Calculated properties

With DFT (r2SCAN), we obtain for a Si dangling bond (backed by three Si, a model of the Pb1 centre) with added NH2 near the interface of Si$_4$O$_5$N$_2$ layer on Si(001) (1.1 Å into the Si from interface 2) (remark: one site in one model; shallow levels aren't counted; a lower structure may be missing) a charge state stable for all Fermi levels in the Si band gap of 0.00 e.
With HISS, we obtain for an O-vacancy defect near the SiO$_2$/Si(001) interface, structure 2 (0.2 Å into the amorphous SiO2 from interface 1, at a site bonded to 2 Si) (remark: one site in one model; shallow levels aren't counted) a charge state stable for all Fermi levels in the Si band gap of 0.00 e.
Calculations on an O vacancy near the interface of La-doped HfO2/SiO2 on Si(001) (0.2 Å into the amorphous HfO2 from interface 2, the first interface of SiO2 with HfO2) with hybrid DFT (HSE06) (remark: one site in one model; shallow levels aren't counted; includes a wider rearrangement of the stack; a lower structure may be missing) yield a charge state stable for all Fermi levels in the Si band gap of 2 e.
Calculations on HfO$_2$/Si(001) interface with a nearby oxygen vacancy (0.3 Å into the amorphous HfO2 from interface 1, the upper (001) face of Si against HfO2) with DFT (r2SCAN) (remark: one site in one model; shallow levels aren't counted; the defect moves or rebonds away from this site; a nearby site is lower) yield a charge state stable for all Fermi levels in the Si band gap of 0.00 e.